Simulation summary

When gaseous Mo(CO)4(NMe3)⁻ (doublet, anion of: tetracarbonyl(trimethylamine)molybdenum) is calculated with ωB97X-D3(BJ), the shortest Mo-C distance (center to ligand) is 1.920 Å, the longest Mo-C distance (center to ligand) is 2.020 Å, the Mo-N distance is 2.395 Å, the smallest C-Mo-C angle is 88 degrees, the largest C-Mo-C angle is 165 degrees and the smallest C-Mo-N angle is 91 degrees.
We ran ωB97X-D3(BJ) on gaseous MoCp2(OMe) (name: bis(cyclopentadienyl)(methoxo)molybdenum) and found that its shortest Mo-C distance (center to ligand) is 2.256 Å, its longest Mo-C distance (center to ligand) is 2.346 Å, its Mo-O distance is 1.977 Å, its Cp-Mo-Cp angle is 144 degrees and its Cp-Mo-O angle is 108 degrees.
We ran PBE0-D3(BJ) on gaseous Mo(CO)5(NMe3) and found that its shortest Mo-C distance (centre to ligand) is 1.964 Å, its longest Mo-C distance (centre to ligand) is 2.038 Å, its Mo-N distance (centre to ligand) is 2.397 Å, its intrinsic atomic orbital charge on the central Mo is 0.25 e and its Bader charge on the central Mo is 1.34 e.
We ran ωB97X-D3(BJ) on gaseous MoCp(NO)⁺ (doublet, cation of: (cyclopentadienyl)(nitrosyl)molybdenum) and found that its shortest Mo-C distance (center to ligand) is 2.233 Å, its longest Mo-C distance (center to ligand) is 2.338 Å, its Mo-N distance is 1.815 Å and its Cp-Mo-N angle is 122 degrees.
We ran PBE0-D3(BJ) on gaseous Mo(iPrCp)2H2 and found that its shortest Mo-C distance (centre to ligand) is 2.224 Å, its longest Mo-C distance (centre to ligand) is 2.342 Å, its Mo-H distance (centre to ligand) is 1.675 Å, its intrinsic atomic orbital charge on the central Mo is 0.65 e and its Bader charge on the central Mo is 1.29 e.
We ran ωB97X-D3(BJ) on gaseous Mo(MeCp)(CO)⁻ (triplet, anion of: carbonyl(methylcyclopentadienyl)molybdenum) (remark: a ground state's spin is unsure) and found that its shortest Mo-C distance (center to ligand) is 1.897 Å, its longest Mo-C distance (center to ligand) is 2.409 Å and its C-Mo-MeCp angle is 126 degrees.
When gaseous MoCp(allyl)(CO) (name: (allyl)(carbonyl)(cyclopentadienyl)molybdenum) is calculated with ωB97X-D3(BJ) (remark: a ground state's spin is unsure), the shortest Mo-C distance (center to ligand) is 1.961 Å, the longest Mo-C distance (center to ligand) is 2.373 Å, the C-Mo-Cp angle is 119 degrees, the C-Mo-allyl angle is 95 degrees and the Cp-Mo-allyl angle is 134 degrees.
We ran ωB97X-D3(BJ) on gaseous Mo(iPrCp)2⁺ (quartet, cation of: bis(isopropylcyclopentadienyl)molybdenum) and found that its shortest Mo-C distance (center to ligand) is 2.314 Å, its longest Mo-C distance (center to ligand) is 2.329 Å and its iPrCp-Mo-iPrCp angle is 178 degrees.